Simulation summary

| Compound | Space group | System | Method | Result |
|---|---|---|---|---|
| Ni3Pd | Imm2 | - | WC | density of states within about 0.2 eV of the Fermi level 1.937 states/eV per atom; mean Fermi velocity 1.935 10⁵ m/s; spin polarisation near the Fermi level -82.43 %; largest spin moment on one atom 0.717 μB |
| SrCaPd2Cd4Si2 | C2 | - | HSEsol | density of states within about 0.2 eV of the Fermi level 0.386 states/eV per atom |
| Zr3W2 | I4/mmm | +0.8% uniaxial strain along [001] | HSE06 | density of states within about 0.2 eV of the Fermi level 0.878 states/eV per atom; energy relative to the unstrained cell 0.207 meV/atom; uniaxial stress, positive in tension 0.645 GPa |
| RuPt4NiSi4 | Amm2 | +1% axial strain in the [100] direction | WC | density of states within about 0.2 eV of the Fermi level 0.482 states/eV per atom |